## Sr₂AgGa₄Sn₃ (P4̄m2, tetragonal)
r2SCAN results
ratio of absorption cross-section to particle volume for a small sphere suspended in water at wavelengths of 400 to 700 nm: 13 μm²/μm³
ratio of absorption cross-section to particle volume for a small sphere suspended in water at wavelengths of 700 to 1350 nm: 4.3 μm²/μm³

## RhSi4As4 (P1)
r2SCAN results
ratio of absorption cross-section to particle volume for a small sphere suspended in water at wavelengths of 400 to 700 nm: 5.6 μm²/μm³
ratio of absorption cross-section to particle volume for a small sphere suspended in water at wavelengths of 700 to 1350 nm: 7.4 μm²/μm³

## ordered SrIn₀.₅Al₀.₅ (P4/mmm, tetragonal)
r2SCAN results
ratio of absorption cross-section to particle volume for a small sphere suspended in water at wavelengths of 400 to 700 nm: 26 μm²/μm³
ratio of absorption cross-section to particle volume for a small sphere suspended in water at wavelengths of 700 to 1350 nm: 7.3 μm²/μm³

## La₃Ag₄P₄O₂ (I4/mmm, tetragonal)
r2SCAN results
ratio of absorption cross-section to particle volume for a small sphere suspended in water at wavelengths of 400 to 700 nm: 9.1 μm²/μm³
ratio of absorption cross-section to particle volume for a small sphere suspended in water at wavelengths of 700 to 1350 nm: 7.5 μm²/μm³

## BaPd₂InSn (P4/nmm, tetragonal)
r2SCAN results
ratio of absorption cross-section to particle volume for a small sphere suspended in water at wavelengths of 400 to 700 nm: 35 μm²/μm³
ratio of absorption cross-section to particle volume for a small sphere suspended in water at wavelengths of 700 to 1350 nm: 4.0 μm²/μm³

## LaAu₂Al₂ (P4/nmm, tetragonal)
r2SCAN results
ratio of absorption cross-section to particle volume for a small sphere suspended in water at wavelengths of 400 to 700 nm: 23 μm²/μm³
ratio of absorption cross-section to particle volume for a small sphere suspended in water at wavelengths of 700 to 1350 nm: 6.1 μm²/μm³

## ZrRhCu (Cmcm, orthorhombic)
r2SCAN results
ratio of absorption cross-section to particle volume for a small sphere suspended in water at wavelengths of 400 to 700 nm: 13 μm²/μm³
ratio of absorption cross-section to particle volume for a small sphere suspended in water at wavelengths of 700 to 1350 nm: 5.5 μm²/μm³

## ordered BaCu₂Sb₁.₅As₀.₅ (P4̄m2, tetragonal)
r2SCAN results
ratio of absorption cross-section to particle volume for a small sphere suspended in water at wavelengths of 400 to 700 nm: 13 μm²/μm³
ratio of absorption cross-section to particle volume for a small sphere suspended in water at wavelengths of 700 to 1350 nm: 12 μm²/μm³

## Y₄Ag₃Sn (I4/mmm, tetragonal)
r2SCAN results
ratio of absorption cross-section to particle volume for a small sphere suspended in water at wavelengths of 400 to 700 nm: 21 μm²/μm³
ratio of absorption cross-section to particle volume for a small sphere suspended in water at wavelengths of 700 to 1350 nm: 7.4 μm²/μm³

## ScVB4 (P6/mmm)
r2SCAN results
ratio of absorption cross-section to particle volume for a small sphere suspended in water at wavelengths of 400 to 700 nm: 15 μm²/μm³
ratio of absorption cross-section to particle volume for a small sphere suspended in water at wavelengths of 700 to 1350 nm: 4.6 μm²/μm³

## IrGaAl (Pnma, orthorhombic)
r2SCAN results
ratio of absorption cross-section to particle volume for a small sphere suspended in water at wavelengths of 400 to 700 nm: 11 μm²/μm³
ratio of absorption cross-section to particle volume for a small sphere suspended in water at wavelengths of 700 to 1350 nm: 5.7 μm²/μm³

## ZrGaSn (Cmcm)
r2SCAN results
ratio of absorption cross-section to particle volume for a small sphere suspended in water at wavelengths of 400 to 700 nm: 11 μm²/μm³
ratio of absorption cross-section to particle volume for a small sphere suspended in water at wavelengths of 700 to 1350 nm: 4.9 μm²/μm³

## ScZr₂TiCo₂ (Ibam, orthorhombic)
r2SCAN results
ratio of absorption cross-section to particle volume for a small sphere suspended in water at wavelengths of 400 to 700 nm: 10 μm²/μm³
ratio of absorption cross-section to particle volume for a small sphere suspended in water at wavelengths of 700 to 1350 nm: 5.2 μm²/μm³

## SrNiPN (P4/nmm, tetragonal)
r2SCAN results
ratio of absorption cross-section to particle volume for a small sphere suspended in water at wavelengths of 400 to 700 nm: 10 μm²/μm³
ratio of absorption cross-section to particle volume for a small sphere suspended in water at wavelengths of 700 to 1350 nm: 21 μm²/μm³

## NiAuZn₆ (P4/mmm, tetragonal)
r2SCAN results
ratio of absorption cross-section to particle volume for a small sphere suspended in water at wavelengths of 400 to 700 nm: 15 μm²/μm³
ratio of absorption cross-section to particle volume for a small sphere suspended in water at wavelengths of 700 to 1350 nm: 3.4 μm²/μm³

## Zr3GaN (Cmcm)
r2SCAN results
ratio of absorption cross-section to particle volume for a small sphere suspended in water at wavelengths of 400 to 700 nm: 16 μm²/μm³
ratio of absorption cross-section to particle volume for a small sphere suspended in water at wavelengths of 700 to 1350 nm: 6.0 μm²/μm³

## Mg₂Pd₂In (R3̄m, rhombohedral)
r2SCAN results
ratio of absorption cross-section to particle volume for a small sphere suspended in water at wavelengths of 400 to 700 nm: 28 μm²/μm³
ratio of absorption cross-section to particle volume for a small sphere suspended in water at wavelengths of 700 to 1350 nm: 4.2 μm²/μm³

## SrPd₂GeSb (P4/nmm, tetragonal)
r2SCAN results
ratio of absorption cross-section to particle volume for a small sphere suspended in water at wavelengths of 400 to 700 nm: 38 μm²/μm³
ratio of absorption cross-section to particle volume for a small sphere suspended in water at wavelengths of 700 to 1350 nm: 5.4 μm²/μm³

## ordered IrGa₀.₇₅Al₀.₂₅ (P4/mmm, tetragonal)
r2SCAN results
ratio of absorption cross-section to particle volume for a small sphere suspended in water at wavelengths of 400 to 700 nm: 14 μm²/μm³
ratio of absorption cross-section to particle volume for a small sphere suspended in water at wavelengths of 700 to 1350 nm: 6.0 μm²/μm³

## Mn₂CoAl (F4̄3m, cubic)
r2SCAN results
ratio of absorption cross-section to particle volume for a small sphere suspended in water at wavelengths of 400 to 700 nm: 9.5 μm²/μm³
ratio of absorption cross-section to particle volume for a small sphere suspended in water at wavelengths of 700 to 1350 nm: 2.7 μm²/μm³

## NiP₂ (Pnnm, orthorhombic)
r2SCAN results
ratio of absorption cross-section to particle volume for a small sphere suspended in water at wavelengths of 400 to 700 nm: 7.5 μm²/μm³
ratio of absorption cross-section to particle volume for a small sphere suspended in water at wavelengths of 700 to 1350 nm: 1.8 μm²/μm³

## Ag4Zn5 (I4/mmm)
r2SCAN results
ratio of absorption cross-section to particle volume for a small sphere suspended in water at wavelengths of 400 to 700 nm: 15 μm²/μm³
ratio of absorption cross-section to particle volume for a small sphere suspended in water at wavelengths of 700 to 1350 nm: 2.0 μm²/μm³

## HfMoAg (P4/nmm, tetragonal)
r2SCAN results
ratio of absorption cross-section to particle volume for a small sphere suspended in water at wavelengths of 400 to 700 nm: 9.7 μm²/μm³
ratio of absorption cross-section to particle volume for a small sphere suspended in water at wavelengths of 700 to 1350 nm: 4.3 μm²/μm³

## LaPdCuAl (R3m)
r2SCAN results
ratio of absorption cross-section to particle volume for a small sphere suspended in water at wavelengths of 400 to 700 nm: 25 μm²/μm³
ratio of absorption cross-section to particle volume for a small sphere suspended in water at wavelengths of 700 to 1350 nm: 5.4 μm²/μm³